Calculated properties

| compound | space group | method | B_0 [GPa] | expt. |
|---|---|---|---|---|
| rosiaite-type nickel(II) antimonate | P-31m, trigonal | PBEsol | 147 | - |
| RbSeO2F | P2_1/m, monoclinic | SevenNet-0 (machine-learned potential) | 10 | - |
| CuCaOS | P6_3mc, hexagonal | MACE-MPA-0 (machine-learned potential) | 76 | - |
| Co2Cu4AgNi | Pmm2 | MACE-MPA-0 (machine-learned potential) | 138 | - |
| Ga3In2As4Sb | R3m, rhombohedral | PET-OMat-S (machine-learned potential) | 50 | - |
| Co3Rh2 | I4/mmm, tetragonal | MACE-MPA-0 (machine-learned potential) | 228 | - |
| Zn2Pd2La | I4/mmm, tetragonal | PBEsol | 100 | - |
| fluorite TiO2 | Fm-3m | Buckingham (force field) | 269 | TiO2 (tetragonal): bulk modulus = 215 GPa (single crystal, adiabatic, ultrasonic) |